Simulation summary

ordered Sc<sub>0.2</sub>Ga<sub>0.4</sub>Al<sub>0.4</sub>N (space group R3m)
functional: SCAN
orientationally averaged effective hole mass (harmonic average): 0.688 m₀

TiSiO<sub>4</sub> (space group Cmmm), +1% biaxial strain in the (001) plane, other dimensions held
functional: DFT-PBE
orientationally averaged effective hole mass (harmonic average): 2.054 m₀
strain energy per atom: 2.756 meV atom⁻¹
mean biaxial stress (tension positive): 4.576 GPa

GaAlO<sub>3</sub> (space group Cm), +2% biaxial strain in the (100) plane
functional: DFT-PBEsol
orientationally averaged effective hole mass (harmonic average): 3.640 m₀
strain energy per atom: 6.278 meV atom⁻¹
mean biaxial stress (tension positive): 5.149 GPa

ordered W<sub>0.75</sub>Mo<sub>0.25</sub>Se<sub>2</sub> (space group Pmm2), +1.5% biaxial strain in the (010) plane, other dimensions held
functional: vdW-DF
orientationally averaged effective hole mass (harmonic average): 0.770 m₀

ordered Sc<sub>0.5</sub>In<sub>0.5</sub>N (space group R-3m)
functional: DFT (LDA)
orientationally averaged effective hole mass (harmonic average): 0.410 m₀

Pb<sub>6</sub>Se<sub>5</sub>Te (space group P3m1)
functional: DFT-r2SCAN
orientationally averaged effective hole mass (harmonic average): 0.324 m₀
elastic stiffness c11: 46.04 GPa
elastic stiffness c12: 49.56 GPa
elastic stiffness c13: 12.60 GPa
elastic stiffness c33: 102.6 GPa

ordered PbS<sub>0.125</sub>Se<sub>0.875</sub> (space group Amm2)
functional: rev-vdW-DF2
orientationally averaged effective hole mass (harmonic average): 0.116 m₀

Cu<sub>2</sub>InScO<sub>4</sub> (space group P-31m), -1.5% uniaxial strain along [0001]
functional: DFT-PBE
orientationally averaged effective hole mass (harmonic average): 2.365 m₀
strain energy per atom: 2.401 meV atom⁻¹
tension-positive uniaxial stress: -3.678 GPa

Ge<sub>2</sub>SiN<sub>4</sub> (space group Cc)
functional: PBE+D3(BJ)
remark: doubtful
orientationally averaged effective hole mass (harmonic average): 1.311 m₀

Ag<sub>3</sub>PbP<sub>7</sub> (space group P2<sub>1</sub>/m)
functional: DFT-PBEsol
remark: doubtful: the gap is so narrow that the bands may be inverted
orientationally averaged effective hole mass (harmonic average): 0.504 m₀

CdCl2-type NiCl<sub>2</sub> (space group R-3m), -2% biaxial strain in the (0001) plane
functional: DFT (LDA)
orientationally averaged effective hole mass (harmonic average): 1.163 m₀
max. atomic spin moment m<sub>s</sub>: 1.407 μ_B
lab value: unstrained NiCl2 (CdCl2 type, R-3m): ordered moment 2.11 μB (for Ni)

GaB<sub>7</sub>N<sub>8</sub> (space group Imm2)
functional: DFT (LDA)
orientationally averaged effective hole mass (harmonic average): 0.811 m₀

CdGa<sub>2</sub>O<sub>4</sub> (space group R3m), +3% shear strain between [1-100] and [0001]
functional: DFT-PBE
remark: doubtful
orientationally averaged effective hole mass (harmonic average): 2.168 m₀

SnZnO<sub>2</sub> (space group C2/m)
functional: DFT (LDA)
remark: doubtful: the gap is so narrow that the bands may be inverted
orientationally averaged effective hole mass (harmonic average): 1.640 m₀

greenockite (CdS)
functional: DFT-r2SCAN
orientationally averaged effective hole mass (harmonic average): 0.404 m₀
T<sub>m</sub>: 1541 K
lab value: hole mass 0.8 m_e (density-of-states), melting point 1500 °C, or 1773 K (approximate)

ScInGa<sub>2</sub>O<sub>6</sub> (space group R3), -2.4% uniaxial strain along [1-100]
functional: DFT-PBE
remark: doubtful
orientationally averaged effective hole mass (harmonic average): 1.843 m₀

BaPbZrHfO<sub>6</sub> (space group Pmmm), on the lattice of BaPbZrTiO6
functional: DFT-PBE
orientationally averaged effective hole mass (harmonic average): 0.508 m₀

MoSeTe (space group P6<sub>3</sub>mc), at 2 GPa
functional: MS2
orientationally averaged effective hole mass (harmonic average): 1.041 m₀

ZnSiO<sub>3</sub> (space group C2/m), -1.5% uniaxial strain along [010]
functional: PW91
remark: doubtful
orientationally averaged effective hole mass (harmonic average): 1.099 m₀

rhombohedral LaAlO<sub>3</sub> (space group R-3c)
functional: DFT-PBE
remark: doubtful
orientationally averaged effective hole mass (harmonic average): 1.614 m₀

Mg2C2O3Se3 (space group C2), on the lattice of Mg2C2O3S3
functional: DFT-PBE
orientationally averaged effective hole mass (harmonic average): 0.902 m₀

ordered LiTa<sub>0.5</sub>Nb<sub>0.5</sub>O<sub>3</sub> (space group Cm)
functional: DFT-PBE
orientationally averaged effective hole mass (harmonic average): 1.701 m₀

Ba2ZnN2 (space group I4/mmm), -3% biaxial strain in the (100) plane, other dimensions held
functional: DFT-r2SCAN
remark: doubtful
orientationally averaged effective hole mass (harmonic average): 0.893 m₀

HgZn<sub>5</sub>Se<sub>6</sub> (space group Pm), +2% biaxial strain in the (001) plane, other dimensions held
functional: DFT (LDA)
orientationally averaged effective hole mass (harmonic average): 0.142 m₀
strain energy per atom: 8.663 meV atom⁻¹
mean biaxial stress (tension positive): 2.914 GPa

ordered Sn<sub>0.25</sub>Si<sub>0.75</sub>O<sub>2</sub> (space group R3m)
functional: PBE+D3(BJ)
orientationally averaged effective hole mass (harmonic average): 2.192 m₀

In<sub>2</sub>AlP<sub>2</sub>As (space group P3m1)
functional: DFT-PBEsol
orientationally averaged effective hole mass (harmonic average): 0.143 m₀

YSc<sub>2</sub>N<sub>3</sub> (space group P2<sub>1</sub>/m)
functional: DFT-r2SCAN
orientationally averaged effective hole mass (harmonic average): 0.363 m₀

ZrGeO<sub>4</sub> (space group Cmmm)
functional: DFT-PBE
orientationally averaged effective hole mass (harmonic average): 1.788 m₀

Ca<sub>2</sub>SnTiO<sub>6</sub> (space group Pmm2)
functional: DFT-PBE
remark: doubtful
orientationally averaged effective hole mass (harmonic average): 1.721 m₀

GeSiO4 (space group P321), at 6 GPa
functional: SCAN
orientationally averaged effective hole mass (harmonic average): 1.756 m₀

YSc<sub>2</sub>GaN<sub>4</sub> (space group P4/mmm), -1.5% biaxial strain in the (001) plane
functional: DFT-PBE
remark: doubtful: the gap is so narrow that the bands may be inverted
orientationally averaged effective hole mass (harmonic average): 0.319 m₀

smithsonite (ZnCO<sub>3</sub>), +3% biaxial strain in the (10-10) plane, other dimensions held
functional: mBJ
orientationally averaged effective hole mass (harmonic average): 1.998 m₀